Calculated properties

Crystal & Space group & Theory & Magnetic moment [μB/atom] \\
\hline
Zr$_2$NbPt$_9$ & P4/mmm & r2SCAN & 0.03 \\
CsNi(CO$_3$)$_2$ & C2/c & r2SCAN+U & 0.10 \\
La$_4$IrSi$_3$ & Pmm2 & r2SCAN & 0.14 \\
RbNa$_2$SnF$_8$ & P2/m & r2SCAN & 0.00 \\
La$_4$NiCl$_5$ & Immm & r2SCAN+rVV10 & 0.14 \\
Cs2CrCl5 & P4/mmm & r2SCAN+U+rVV10 & 0.00 \\
Na3SrEu2Sb3 & Amm2 & r2SCAN+rVV10 & 1.56 \\
Cr$_2$Pu$_3$N$_6$ & I4/mmm & r2SCAN & 0.00 \\